First-principles data

According to r2SCAN, Rb<sub>2</sub>TiSi<sub>6</sub>O<sub>15</sub> (Cc, #9) has a n for E ∥ (θ = 85° from z, φ = 180° from x) of 1.612, a refractive index n<sub>b</sub> (E ∥ b) of 1.620 and a n for E ∥ (θ = 5° from z, φ = 0° from x) of 1.641.
At the r2SCAN level, La<sub>3</sub>Ga<sub>5</sub>SiO<sub>14</sub> (P3, #143) shows a n (E ⊥ c) of 1.924 and a refractive index for light polarized along the c axis of 1.932. As measured, La3Ga5SiO14 (P321) has a refractive index of 1.9 (single crystal, in the basal plane, typical value) and a refractive index of 1.91 (single crystal, along c, typical value).
At the r2SCAN level, CdBeSe<sub>2</sub> (Pna2<sub>1</sub>, #33) shows a refractive index for polarisation parallel to the a-axis of 2.423, a refractive index n<sub>b</sub> (E ∥ b) of 2.490 and a refractive index for light polarized along the c axis of 2.483.
According to r2SCAN, ZnCr<sub>2</sub>O<sub>7</sub> (P2<sub>1</sub>, #4) has a refractive index n<sub>b</sub> (E ∥ b) of 1.730, a n for E ∥ (θ = 49° from z, φ = 180° from x) of 1.808 and a n for E ∥ (θ = 41° from z, φ = 0° from x) of 1.931.
At the r2SCAN level, Mg<sub>2</sub>ScNbO<sub>6</sub> (R3, #146) shows a n (E ⊥ c) of 2.062 and a refractive index for light polarized along the c axis of 2.020.
According to r2SCAN, Li<sub>3</sub>SbS<sub>3</sub> (Pna2<sub>1</sub>, #33) has a refractive index for polarisation parallel to the a-axis of 2.144, a refractive index n<sub>b</sub> (E ∥ b) of 2.244 and a refractive index for light polarized along the c axis of 2.339.
According to r2SCAN and r2SCAN+rVV10, Se<sub>2</sub>S (P1, #1) has a n for E ∥ (θ = 42° from z, φ = −2° from x) of 2.099, a n for E ∥ (θ = 88° from z, φ = −94° from x) of 2.279 and a n for E ∥ (θ = 48° from z, φ = 175° from x) of 2.892.
According to r2SCAN, Bi<sub>2</sub>ScInO<sub>6</sub> (R3, #146) has a n (E ⊥ c) of 2.340 and a refractive index for light polarized along the c axis of 2.265.
According to r2SCAN and r2SCAN+rVV10, TeSe4 (Cc) has a n for E ∥ (θ = 62° from z, φ = 0° from x) of 2.754, a refractive index n<sub>b</sub> (E ∥ b) of 3.199 and a refractive index for light polarized along the c axis of 3.841.
According to r2SCAN and r2SCAN+rVV10, In<sub>2</sub>SiTe (I-42d, #122) has a n (E ⊥ c) of 3.444 and a refractive index for light polarized along the c axis of 3.433.
At the r2SCAN level, RbIO<sub>3</sub> (R3m, #160) shows a n (E ⊥ c) of 1.864 and a refractive index for light polarized along the c axis of 1.731.
According to r2SCAN and r2SCAN+rVV10, ordered Hf<sub>0.5</sub>Zr<sub>0.5</sub>S<sub>3</sub> (Pm, #6) has a n<sub>z</sub> of 2.304, a refractive index for polarisation parallel to the a-axis of 2.699 and a refractive index n<sub>b</sub> (E ∥ b) of 2.841.